monoclinic hafnium dioxide, F dopant on an O site paired with a H interstitial defect, charge +1, spin 1/2, on the O site with 3 Hf at a mean 2.08 Å, about C1 symmetry, nucleus: Hf with 7 O at 2.05 to 2.24 Å, 3.34 Å from the atom with the most spin by HSE06 hybrid DFT (remark: this charge is never the stable one) => net spin on the atom (in its Voronoi cell) 0.030 electrons, net s spin on the atom (in its PAW sphere) 0.001 electrons, net d spin on the atom (in its PAW sphere) 0.029 electrons
4H-SiC (space group P63mc), P on Si's site next to interstitial H, 4H polytype, charge +1, spin 1/2, on the hexagonal site of Si, about C3v symmetry, nucleus: Si with 4 C at 1.87 to 1.92 Å, 3.15 Å from the atom with the most spin, mean of 6 alike by r²SCAN on HSE06 geometries (remark: this charge is never the stable one) => net spin on the atom (in its Voronoi cell) 0.011 electrons
alpha-quartz SiO2 (space group P3221), C on Si's site next to P on Si's site, charge 0, spin 1/2, about C1 symmetry, nucleus: Si with 4 O at 1.61 to 1.62 Å, 2.89 Å from the atom with the most spin by PBEsol on HSE06 geometries (remark: this charge is never the stable one) => net spin on the atom (in its Voronoi cell) 0.017 electrons
beta-trisilicon tetranitride (space group P63/m, hexagonal), Ti dopant on a Si site paired with a N vacancy, charge -2, spin 1/2, on the N site with 3 Si at a mean 1.74 Å, about Cs symmetry, nucleus: Si with 4 N at 1.67 to 1.76 Å, 3.2 Å from the atom with the most spin, mean of 2 alike by PBEsol on HSE06 geometries => net spin on the atom (in its Voronoi cell) 0.001 electrons
elemental silicon, substitutional Mn, charge -2, spin 5/2, about Td symmetry, nucleus: Si with 3 Si at 2.33 Å and 1 Mn at 2.43 Å, 2.43 Å from the atom with the most spin, mean of 4 alike by PBEsol on HSE06 geometries => net spin on the atom (in its Voronoi cell) 0.045 electrons
sinoite (disilicon dinitride oxide), C dopant on a N site paired with an O vacancy, charge +2, spin 1/2, about C1 symmetry, nucleus: Si with 1 O at 1.62 Å, 2 N at 1.71 to 1.75 Å and 1 C at 1.80 Å, 1.8 Å from the atom with the most spin by HSE06 hybrid DFT => net spin on the atom (in its Voronoi cell) 0.016 electrons, net s spin on the atom (in its PAW sphere) -0.004 electrons, net p spin on the atom (in its PAW sphere) -0.006 electrons, net d spin on the atom (in its PAW sphere) 0.009 electrons
beta-gallia, C dopant on an O site, charge +1, spin 1/2, on the O site with 3 Ga at a mean 1.87 Å, about Cs symmetry, nucleus: Ga with 5 O at 1.91 to 2.10 Å and 1 C at 2.27 Å, 2.27 Å from the atom with the most spin by r²SCAN on HSE06 geometries (remark: this charge is never the stable one) => net spin on the atom (in its Voronoi cell) 0.070 electrons
zinc-blende Si0.5Ge0.5, P dopant on a Ge site paired with a Si vacancy, an ordered alloy, charge 0, spin 1/2, about Cs symmetry, nucleus: P with 3 Si at 2.30 Å, part of the defect, 3.86 Å from the atom with the most spin by HSE06 hybrid DFT => net spin on the atom (in its Voronoi cell) 0.010 electrons, net s spin on the atom (in its PAW sphere) 0.001 electrons, net p spin on the atom (in its PAW sphere) 0.002 electrons, net d spin on the atom (in its PAW sphere) 0.001 electrons
C (space group Fd-3m), Cu on C's site, charge 0, spin 3/2, about Td symmetry, nucleus: C with 4 C at 1.53 to 1.54 Å, 5.05 Å from the atom with the most spin, mean of 12 alike by r²SCAN on HSE06 geometries => net spin on the atom (in its Voronoi cell) 0.007 electrons
zircon-type hafnium orthosilicate, Ge dopant on a Hf site, charge -1, spin 1/2, about C2v symmetry, nucleus: Si with 4 O at 1.62 to 1.63 Å, 3.7 Å from the atom with the most spin, mean of 2 alike by PBEsol on HSE06 geometries (remark: this charge is never the stable one) => net spin on the atom (in its Voronoi cell) 0.005 electrons
gallium(III) arsenide, N dopant on an As site paired with a Ga vacancy, charge -2, spin 1/2, about C1 symmetry, nucleus: Ga with 4 As at 2.46 to 2.50 Å, 2.47 Å from the atom with the most spin by DD-PBE0 on HSE06 geometries => net spin on the atom (in its Voronoi cell) 0.033 electrons